Calculations on Cs2KScBr6 (Fm-3m) with r²SCAN+rVV10 yield an average Cs Bader charge of 0.88 e, an average K Bader charge of 0.82 e, an average Sc Bader charge of 1.93 e and an average Br Bader charge of -0.75 e. With r2SCAN, we obtain for LaPd2Au3 (Imm2) a C11 of 205 GPa, a C12 of 83.7 GPa, a C13 of 116 GPa, a C22 of 181 GPa, a C23 of 104 GPa and a C33 of 171 GPa. With r²SCAN+rVV10, we obtain for AuAgTe₂ (C2/m, No. 12) a Bader volume averaged over Ag sites of 20.3 Å³, a Bader volume averaged over Au sites of 23.4 Å³ and a Bader volume averaged over Te sites of 28.0 Å³. Calculations on Al₂BaTe₄ (Cccm, No. 66) with r²SCAN with spin–orbit coupling yield a valence-band spin splitting of 0.00 meV, a linear-in-k valence-band spin-splitting parameter of 0.00 eV Å, a spin splitting Δ_CB of 0.00 meV and a spin-splitting coefficient α for conduction electrons of 0.00 eV Å.